When BrF6Np2 in C2/m is calculated with r2SCAN+U, the average net Bader charge per Np atom is 2.59 e, the average net Bader charge per Br atom is -0.56 e and the average net Bader charge per F atom is -0.77 e.
When Mg3Rh2 in P4/mbm is calculated with r²SCAN, the g(EF) is 0.21 per eV per atom.
When AlScSi2 in I-4m2 is calculated with r²SCAN, the magnitude of e²qQ/h at the Al site is 2.29 MHz and the max. NQR freq. (Al) is 0.687 MHz.
We ran r²SCAN on MgMoPd6 in P4/mmm and found that its molybdenum 4d occupation number per atom is 5.0, its occupied Mo 4d band center relative to the Fermi level is -3.16 eV, its palladium 4d occupation number per atom is 9.3 and its occupied Pd 4d band center relative to the Fermi level is -3.12 eV.
We ran r²SCAN on Ca2N4TaZr in P2/m and found that its reflectivity (450 nm) is 27 %, its reflectivity (550 nm) is 16 %, its reflectivity (633 nm) is 10 % and its reflectivity (650 nm) is 8 %.
When GeSb3Zr5 in P6_3/mcm is calculated with r²SCAN, the magnitude of e²qQ/h at the Sb site is 94.6 MHz and the max. NQR freq. (Sb) is 26.4 MHz.
We ran r²SCAN on Ir2NiPt in I-4m2 and found that its average net Bader charge per Ni atom is 0.40 e, its average net Bader charge per Ir atom is -0.05 e and its average net Bader charge per Pt atom is -0.29 e.
We ran r²SCAN on In4La5Pd in P4/mmm and found that its palladium electric field gradient (Vzz) is 0.97 ×10²¹ V/m², its quadrupole asymmetry parameter for palladium is 0.00, its magnitude of e²qQ/h at the Pd site is 15.4 MHz and its max. NQR freq. (Pd) is 4.63 MHz.
When HfRuAl in Cmcm is calculated with r²SCAN, the optical dielectric constant (real part, 633 nm) is 4.9 and the imaginary part of the dielectric function at 633 nm is 16.
When Ba4Sr5Ca3 in P-1 is calculated with r²SCAN, the ρ × λ (worst axis) is 193 ×10⁻¹⁶ Ω m² and the transport spin polarization is 47 %.
When TlNiPtO4 in Imma is calculated with r²SCAN, the average spin moment ms per Ni site including the moments it induces is 1.44 Bohr magnetons.
When KP2Pd2 in C2/m is calculated with r²SCAN, the calculated Eg is 0.00 eV.
When Nb2Rh5Zr in Pbam is calculated with r²SCAN, the imaginary part of the dielectric constant due to interband transitions at 0.5 eV is 83, the imaginary part of the dielectric constant due to interband transitions at 0.75 eV is 49, the imaginary part of the dielectric constant due to interband transitions at 1 eV is 40, the imaginary part of the dielectric constant due to interband transitions at 1.25 eV is 41, the imaginary part of the dielectric constant due to interband transitions at 1.5 eV is 40 and the imaginary part of the dielectric constant due to interband transitions at 2 eV is 30.
When LiAt·H2O in Pmma is calculated with r2SCAN with spin–orbit coupling, the Eg (r2SCAN+SOC) is 2.61 eV.
We ran r2SCAN+rVV10 on the 237Np Mössbauer parameters of Ba2NpScSe6 in P2_1/c and found that its isomer shift (IS) at the Np site relative to NpAl2 is -14 mm/s.
We ran r2SCAN+rVV10 on MnCrS4 in P2/m and found that its mean Bader atomic volume of manganese is 8.9 Å^3, its mean Bader atomic volume of chromium is 9.0 Å^3 and its mean Bader atomic volume of sulfur is 22.8 Å^3.